Computed values

With EAM (force field), we obtain for Co7Cu3 (P-6m2) a bulk modulus B of 158 GPa. With GW (G0W0 from PBE), we obtain for SbSeCl (P3m1) a calculated min. direct gap of 1.508 eV.